Simulation summary

SrSnS3 (Pnma, #62) by phonons at Γ and the response to a field (r2SCAN+rVV10) => static dielectric constant used in AMSET 16.5, effective polar phonon frequency in energy units 33 meV
Ga3O3(AsO4) (R3m) by phonons at Γ and the response to a field (r2SCAN) => static dielectric constant used in AMSET 9.6, effective polar phonon frequency in energy units 64 meV
CdBe2Se3 (Fdd2) by phonons at Γ and the response to a field (r2SCAN+rVV10) => static dielectric constant used in AMSET 8.9, effective polar phonon frequency in energy units 37 meV
α-potassium nitrate (Pnma, #62) by phonons at Γ and the response to a field (r2SCAN+rVV10) => static dielectric constant used in AMSET 4.0, effective polar phonon frequency in energy units 29 meV
CaBeSi2As4 (I-4, #82) by phonons at Γ and the response to a field (r2SCAN) => static dielectric constant used in AMSET 12.9, effective polar phonon frequency in energy units 42 meV
Sr3Ga2P4 (C2/c, #15) by phonons at Γ and the response to a field (r2SCAN+U) => static dielectric constant used in AMSET 16.4, effective polar phonon frequency in energy units 30 meV
Li2SrSiTe4 (I-42m, #121) by phonons at Γ and the response to a field (r2SCAN+rVV10) => static dielectric constant used in AMSET 10.4, effective polar phonon frequency in energy units 22 meV
sulvanite-type copper vanadium telluride, temperature: 900, carriers: electrons, doping: 19 by phonons at Γ and the response to a field (r2SCAN+rVV10) => static dielectric constant used in AMSET 11.4, effective polar phonon frequency in energy units 13 meV
ordered HgGe0.5Si0.5P2 (I-4, #82) by phonons at Γ and the response to a field (r2SCAN) => static dielectric constant used in AMSET 17.4, effective polar phonon frequency in energy units 22 meV
karrooite (magnesium dititanate) by phonons at Γ and the response to a field (r2SCAN+U) => static dielectric constant used in AMSET 21.2, effective polar phonon frequency in energy units 84 meV
MgZnO2 (Pna21), temperature: 900, bands: hse06, carriers: electrons, doping: 19 by phonons at Γ and the response to a field (r2SCAN) => static dielectric constant used in AMSET 7.0, effective polar phonon frequency in energy units 76 meV
Cu2Al2Te3Se (C2) by phonons at Γ and the response to a field (r2SCAN+rVV10) => static dielectric constant used in AMSET 9.9, effective polar phonon frequency in energy units 37 meV